FeCoPt2Ni4 (C222) by r2SCAN+rVV10 => density of states N(E) averaged over approximately E_F ± 0.4 eV 0.787 states/eV per atom, spin polarization P close to the Fermi level -65.06 %, maximum spin magnetic moment on a single atom 3.311 Bohr magnetons
Lu10CuAu (I4/mmm, No. 139), uniaxial strain ∥ [001]: +2.4%, transverse dimensions constant by PBEsol => density of states N(E) averaged over approximately E_F ± 0.4 eV 1.259 states/eV per atom, strain energy 3.414 meV per atom, uniaxial stress σ (positive in tension) 1.866 GPa